DFT results

LAK on r2SCAN geometries gives a Ga atom (bonded to 4 O; to 5 O without the defect; 2.20 Å from the defect) at an O vacancy holding two H (charge +2; as one H on metal and a hydroxyl; the missing O was bonded to 3 Ga; nearest metals Ga at 1.8 Å, Ga at 1.8 Å, Ga at 2.3 Å, Ga at 2.9 Å and Ga at 3.3 Å) in amorphous Ga2O3 (remark: such values missed their lab check; a learned potential made the glass) a C_Q(⁷¹Ga) of 14.4 MHz.
HSE06 on r2SCAN geometries gives a Ga atom (bonded to 5 O; 3.87 Å from the defect) at an O vacancy (charge +2; the missing O was bonded to 3 Ga; nearest metals Ga at 1.6 Å, Ga at 2.2 Å, Ga at 2.6 Å, Ga at 3.3 Å and Ga at 3.4 Å) in amorphous Ga-Zn-O with Ga:Zn = 5:1 (remark: such values missed their lab check; a learned potential made the glass; includes a lasting rearrangement of the glass) a C_Q(⁷¹Ga) of 20.2 MHz.
r2SCAN with semicore states predicts that a Ga atom (bonded to 4 O at 1.83 to 1.89 Å) in amorphous In-Ga oxide (In:Ga = 1:5) (defect-free, quenched sample 5) (remark: such values missed their lab check; a learned potential made the glass; the sign means little, as η is near 1) has a C_Q(⁷¹Ga) of -9.8 MHz.